First-principles data

Task: estimate the HSE06 hybrid DFT result for vanadium at the Si position paired with Cl at the C position in 4H-silicon carbide (in its lowest form at each charge) (remark: the spin is unsure; not checked against measurements).
Answer: ε(+2/+1) − E_VBM at ΔV/V = -1.5% (hydrostatic) 2.210 eV, ε(+2/+1) − E_VBM at ΔV/V = +1.5% (hydrostatic) 2.149 eV, Fermi level above EV at which the stable charge state changes between +2 and +1, with -2% biaxial strain in the (001) plane 2.148 eV, Fermi level above EV at which the stable charge state changes between +2 and +1, with +2% biaxial strain in the (001) plane 2.008 eV, (+2/+1) charge transition level above the VBM at -1% strain under uniaxial stress along [100], most favorable defect orientation 2.113 eV and (+2/+1) charge transition level above the VBM at +1% strain under uniaxial stress along [100], most favorable defect orientation 2.122 eV

Task: estimate the HSE06 hybrid DFT result for interstitial Zn in rhombohedral Bi2Te3 (R-3m) (with the pure elements as reservoirs) (remark: a lower state may be missing; not checked against measurements).
Answer: formation energy (EF = Eg/2) -0.14 eV, defect charge state q (EF at midgap) 2 e and formation energy (charge +2, Fermi level at VBM) -1.00 eV